Computed values

La4Zn4SiGe3 (space group C2) | MACE-MPA-0 (machine-learned potential) | bulk modulus K: 68 GPa
intermetallic Mg6Pd2Cu (space group P-3m1) | PET-MAD-S 1.6 (machine-learned potential) | bulk modulus K: 62 GPa
scandium manganese lead silicide Sc4Mn4Pb3Si (space group I4mm) | MACE-MPA-0 (machine-learned potential) | bulk modulus K: 67 GPa
PdP2S6 (space group C2) | PET-MAD-S 1.6+D3(BJ) (machine-learned potential) | bulk modulus K: 32 GPa
intermetallic Zr4NiCu (space group P4/mcc) | EAM (force field) | bulk modulus K: 118 GPa
intermetallic VPd2Ag (space group P4/mmm) | MACE-MPA-0 (machine-learned potential) | bulk modulus K: 128 GPa
zinc cadmium mercury oxide ZnCdHgO3 (space group C2/m) | GGA-PBEsol | bulk modulus K: 71 GPa
Y2TaNbN4O2 (space group Pm) | MACE-MPA-0 (machine-learned potential) | bulk modulus K: 116 GPa
cesium silver gold oxide Cs6AgAuO2 (space group P-6m2) | r²SCAN | bulk modulus K: 9 GPa
chalcopyrite MgSiAs2 (space group I-42d) | HSE | bulk modulus K: 67 GPa
intermetallic Fe6PtNi2 (space group C2/m) | PET-OMat-S (machine-learned potential) | bulk modulus K: 160 GPa
Cd4SeTeS2 (space group Amm2) | Stillinger-Weber (force field) | bulk modulus K: 54 GPa
In9GaPb2 (space group Pmmm) | PET-OMAD-S (machine-learned potential) (remark: doubtful: it relaxed to a cell whose proportions differ from the given one's by over 8%) | bulk modulus K: 42 GPa
rubidium calcium zinc selenide Rb2CaZn2Se4 (space group C2/m) | SevenNet-l3i5 (machine-learned potential) | bulk modulus K: 23 GPa
Ti4ZnN3 (space group P63/mmc) | HSE | bulk modulus K: 205 GPa
titanium gallium tin germanide Ti4Ga2Sn3Ge3 (space group Cm) | MACE-MPA-0 (machine-learned potential) | bulk modulus K: 109 GPa